DFT results

hydroxylated α-cristobalite SiO2(101) (single silanols, 4.9 OH/nm²), C atom (in a molecule with no bond to the surface; bonded to 3 H and C; one of 6 alike) of intact adsorbed 2,2,6,6-tetramethyl-3,5-heptanedione (enol), adsorbed at an areal density of 0.61/nm²; PBEsol ΔSCF on r²SCAN+rVV10 geometries (remark: not checked against measurements); core-level C 1s binding-energy shift (relative to C bonded to 3 H and C in gaseous Hthd, a mean over 6 such atoms) -0.15 eV